trigonal SnPtS3Te in P3m1
functional: r²SCAN-L
remark: doubtful: it includes the strain energy of another functional's geometry
E_form: -0.3 eV/atom

orthorhombic ScPt2Sn in Cmcm
functional: LDA
remark: doubtful: it includes the strain energy of another functional's geometry
E_form: -0.9 eV/atom

tetragonal K2NaHfOF5 in I4mm
functional: SevenNet-l3i5 (machine-learned potential)
E_form: -3.2 eV/atom

monoclinic Sc6Te2S in C2/m
functional: mBEEF
remark: doubtful: it includes the strain energy of another functional's geometry
E_form: -1.0 eV/atom